Calculated properties

r²SCAN predicts that Y₂Ni₅C₃ (space group #127) has a resistivity times mean free path along worst axis of 46.6 ×10⁻¹⁶ Ω m². r2SCAN+rVV10 gives Ba₁₁GaSb₉ (space group #45) a nearest neighbours (Ga–Sb) of 2.84 Å, a nearest neighbours (Sb–Sb) of 2.85 Å and a nearest neighbours (Ba–Sb) of 3.31 Å. r²SCAN gives V₅Mn₃ (space group #123) a resistivity times mean free path along worst axis of 26.2 ×10⁻¹⁶ Ω m² and a spin polarisation of current of 9 %. r²SCAN gives Sr₄Mg₃Ga (space group #123) a wavelength (dip in reflectance) of 660 nm and a reflectance (dip in reflectance) of 55 %. r2SCAN+rVV10 gives BaSbSe₂F (space group #2) an elastic constant (C24) of -1.0 GPa, an elastic constant (C25) of 1.3 GPa, an elastic constant (C26) of 0.2 GPa, an elastic constant (C34) of -1.5 GPa, an elastic constant (C35) of 8.0 GPa and an elastic constant (C36) of -0.2 GPa. r²SCAN predicts that Hf6InSn (space group P4/mmm) has a resistivity times mean free path along worst axis of 18.6 ×10⁻¹⁶ Ω m². r²SCAN predicts that Zr₂Pd₂Cu (space group #127) has an electrons per atom (filled shells, Zr 4d) of 3.0, a band centre from the Fermi level (filled shells, Zr 4d) of -2.42 eV, an electrons per atom (filled shells, Pd 4d) of 9.2, a band centre from the Fermi level (filled shells, Pd 4d) of -4.14 eV, an electrons per atom (filled shells, Cu 3d) of 9.7 and a band centre from the Fermi level (filled shells, Cu 3d) of -2.53 eV. r²SCAN predicts that Ba2MgReO6 (space group Fm-3m) has a density of 7.31 g/cm³. r²SCAN gives Cs₆Au₄H (space group #128) a mean Bader charge (Cs) of 0.71 e, a mean Bader charge (Au) of -0.87 e and a mean Bader charge (H) of -0.73 e. r2SCAN+SOC gives C₂H₈NO₆P (space group #14) a valence spin splitting of 0.00 meV, a valence spin splitting coefficient α of 0.00 eV Å, a conduction spin splitting of 0.00 meV and a conduction spin splitting coefficient α of 0.00 eV Å. r²SCAN predicts that CaPd₃Sn₂ (space group #191) has a width of hyperbolic range of 0.00 eV and a mean interband ε2 from 800 to 2500 nm of 29. r²SCAN predicts that FeOsTe₄ (space group #10) has an electrons per atom (filled shells, Te 5p) of 4.1 and a band centre from the valence band top (filled shells, Te 5p) of -3.95 eV. r²SCAN gives CaEuCu2Sb2 (space group P-3m1) a magnetic moment of 1.17 μB/atom. r²SCAN gives Hf2NiPtCu2Al2 (space group P-4m2) a formation energy of -0.65 eV/atom. r²SCAN predicts that RhPdSn₆ (space group #12) has an absorption of a small sphere in water (400 to 700 nm) of 14 μm²/μm³ and an absorption of a small sphere in water (700 to 1350 nm) of 3.2 μm²/μm³. r²SCAN gives Zr₆NiIr₅ (space group #71) a mean Bader charge (Zr) of 1.67 e, a mean Bader charge (Ni) of -1.06 e and a mean Bader charge (Ir) of -1.79 e.